Calculated properties

Sr2SnS5 (P21212), (041) surface / r2SCAN meta-GGA / surface energy 0.4 J/m²
BaW2O6 (C2/m), (111) surface / r2SCAN meta-GGA / surface energy 0.6 J/m²
AgCaF₅ (P-1, No. 2), (001) face / r2SCAN meta-GGA (remark: perhaps lowered by a distortion) / surface energy 0.4 J/m²
Ba₂Cr₂CsF₁₁ (I4/mmm, No. 139), (112) face / r2SCAN+U / surface energy 0.5 J/m²
tetragonal GeS2 (I-42d), (110) surface / r2SCAN+rVV10 / surface energy 0.6 J/m²
arsenic monoselenide (As₄Se₄) (P2₁/c, No. 14), (12-1) face / r2SCAN+rVV10 / surface energy 0.2 J/m²
HfGe2O6 (C2/c), (310) surface / r2SCAN meta-GGA / surface energy 1.1 J/m²
PrNiHg (P-62m), (11-21) surface, no spin / r2SCAN meta-GGA / surface energy 1.0 J/m²
Al₂CS (I-42d, No. 122), (112) face / r2SCAN meta-GGA (remark: may be polar) / surface energy 2.2 J/m²
B₂Cu₂S₃Se (C2, No. 5), (11-1) face / r2SCAN meta-GGA / surface energy 0.3 J/m²
Mn2Pd3 (Cmmm), (110) surface / r2SCAN meta-GGA / surface energy 1.8 J/m²
Cs₃S₃Sb (P2₁3, No. 198), (201) face / r2SCAN+rVV10 (remark: perhaps lowered by a distortion) / surface energy 0.3 J/m²
Ca₃NSb (Pm-3m, No. 221), (211) face / r2SCAN+rVV10 / surface energy 1.2 J/m²
LaSiTe₃ (P2₁/c, No. 14), (100) face / r2SCAN+rVV10 / surface energy 0.4 J/m²
Si₂Th₂Y (P4/mbm, No. 127), (310) face / r2SCAN meta-GGA / surface energy 1.3 J/m²
Al₅Mn₃ (P4/mmm, No. 123), (001) face / r2SCAN meta-GGA / surface energy 1.3 J/m²
Al₂Ru₃Si (Cmmm, No. 65), (131) face / r2SCAN meta-GGA / surface energy 2.4 J/m²
fluorite-type PtAl2 (Fm-3m), (331) surface / r2SCAN meta-GGA / surface energy 1.5 J/m²
thorium monosilicide (ThSi) (Pnma, No. 62), (001) face / DFT (PBEsol) / surface energy 1.3 J/m²
MgZn₄Zr₃ (I4/mmm, No. 139), (314) face / r2SCAN meta-GGA / surface energy 1.7 J/m²
Mo₃Si₄ (I4/mmm, No. 139), (110) face / r2SCAN meta-GGA / surface energy 1.7 J/m²
C₁₄F₈S₄ (P2₁/c, No. 14), (001) face / r2SCAN+D4 / surface energy 0.1 J/m²
Cu2InAlSe3S (P1), (010) surface / r2SCAN meta-GGA / surface energy 0.5 J/m²
magnesium germanium diarsenide (MgGeAs₂) (I-42d, No. 122), (102) face / r2SCAN meta-GGA / surface energy 0.7 J/m²